DFT results

When Pb₄Sb₆S₁₃ (P1) (under an applied pressure of 0.5 GPa) is calculated with SG4, the computed band gap is 0.90 eV.

We ran DFT (LDA) on full-Heusler ZrCo₂Ga (Fm3̄m) and found that its density of states within about 0.2 eV of the Fermi level is 0.697 states/eV per atom, its mean Fermi velocity is 2.567 10⁵ m/s, its spin polarisation near the Fermi level is 25.07 %, its largest spin moment on one atom is 0.406 μB, its magnetocrystalline anisotropy (positive for an easy axis) is 0.000 meV/atom and its magnetocrystalline anisotropy per volume (positive for an easy axis) is 0.000 MJ/m³.

We ran DFT-PBEsol on Fe₂NiPdTe₈ (C2/m) and found that its mean distance from the Ni site to its 6 nearest neighbours is 2.576 Å.

When Nb₂Co (I4/mcm) is calculated with DFT-r2SCAN, the density of states within about 0.2 eV of the Fermi level is 0.853 states/eV per atom.

We ran WC on Nb₆FePd (Pm3̄) and found that its volume is 16.4 Å³ per atom.

When antiperovskite La₃InN (Pm3̄m) is calculated with DFT-r2SCAN, the density of states within about 0.2 eV of the Fermi level is 0.439 states/eV per atom.

When HfSnS₃Se (Pm) is calculated with r2SCAN+D3(BJ), the formation energy is -1.11 eV per atom.

We ran DFT-r2SCAN on MnNi₂Al (P4/mmm) and found that its net magnetic moment is 1.18 μB per atom.